Calculated properties

bare TiN(100) slab, reaction benzaldehyde → C7H5O* + H* (by C-H scission, with the H going to the surface's N), 1.16 nm² supercell; r2SCAN+rVV10; H-N distance at the transition state (a bond that the reaction forms): 1.24 Å; C-H distance at the transition state (a bond that the reaction breaks): 1.49 Å; lower bound on the transition state's imaginary frequency: 1238 cm-1
dried non-crystalline SiO2 featuring exposed, strained Si sites and free OH groups at an areal density of 1.4 nm⁻², reaction O-H* + SiMe3(NMe2) → O-SiMe3* + HNMe2 (SiMe3(NMe2) = (dimethylamino)trimethylsilane), 1.45 nm² supercell; r2SCAN+rVV10 (remark: one patch of a glass that a learned potential made; the slab has a lower form); H-N distance at the transition state (a bond that the reaction forms): 1.03 Å; Si-O distance at the transition state (a bond that the reaction forms): 2.29 Å; O-H distance at the transition state (a bond that the reaction breaks): 1.87 Å; lower bound on the transition state's imaginary frequency: 81 cm-1
β-Si3N4(0001) surface terminated with 6.0 OH nm⁻² and 6.0 NH nm⁻², reaction AcOH → OAc* + H* (by O-H scission, opening one of the surface's Si-N bonds; AcOH = acetic acid), 1.50 nm² supercell; r2SCAN+rVV10 (remark: the slab has a lower form); H-N distance at the transition state (a bond that the reaction forms): 1.03 Å; O-Si distance at the transition state (a bond that the reaction forms): 2.29 Å; O-H distance at the transition state (a bond that the reaction breaks): 2.33 Å; N-Si distance at the transition state (a bond that the reaction breaks): 1.94 Å; lower bound on the transition state's imaginary frequency: 106 cm-1
monoclinic HfO2(-111) with hydroxyl coverages of 2.3 OH/nm² (terminal) and 2.3 OH/nm² (bridging), reaction O-H* + O-Hf(C5H5)(NMe2)2* → (O)2Hf(C5H5)(NMe2)* + HNMe2 (later ligand exchange; following O-H* + HfCp(NMe2)3 → O-Hf(C5H5)(NMe2)2* + HNMe2; the grafted Hf is bonded to two O of the surface), 1.31 nm² surface cell; r2SCAN+rVV10; H-N distance at the transition state (a bond that the reaction forms): 1.42 Å; Hf-O distance at the transition state (a bond that the reaction forms): 3.00 Å; O-H distance at the transition state (a bond that the reaction breaks): 1.14 Å; Hf-N distance at the transition state (a bond that the reaction breaks, shorter of two): 2.18 Å; Hf-N distance at the transition state (a bond that the reaction breaks, longer of two): 4.52 Å; lower bound on the transition state's imaginary frequency: 455 cm-1
AlN(0001), with NH2 on three in four of the top Al atoms and NH3 on the rest, carrying the product of N-H* + Mo(NtBu)2(NMe2)2 → N-Mo(NtBu)2(NMe2)* + HNMe2, reaction Mo(NtBu)2(NMe2)* + H2 → MoH(NtBu)(NHtBu)(NMe2)*, 1.00 nm² supercell; r2SCAN+rVV10 (remark: the polar slab has an unscreened field; the precursor's own reaction is doubtful); H-N distance at the transition state (a bond that the reaction forms): 1.32 Å; Mo-H distance at the transition state (a bond that the reaction forms): 1.94 Å; H-H distance at the transition state (a bond that the reaction breaks): 1.06 Å; lower bound on the transition state's imaginary frequency: 1479 cm-1
monoclinic ZrO2(-111) with a bridging hydroxyl coverage of 4.5 OH/nm², reaction O-H* + O-Zr(NEtMe)3* → (O)2Zr(NEtMe)2* + HNEtMe (later ligand exchange; following O-H* + Zr(NEtMe)4 → O-Zr(NEtMe)3* + HNEtMe; the grafted Zr is bonded to two O of the surface), 1.33 nm² surface cell; r2SCAN+rVV10; H-N distance at the transition state (a bond that the reaction forms): 1.37 Å; O-H distance at the transition state (a bond that the reaction breaks): 1.17 Å; Zr-N distance at the transition state (a bond that the reaction breaks, shorter of two): 2.24 Å; Zr-N distance at the transition state (a bond that the reaction breaks, longer of two): 3.28 Å; lower bound on the transition state's imaginary frequency: 832 cm-1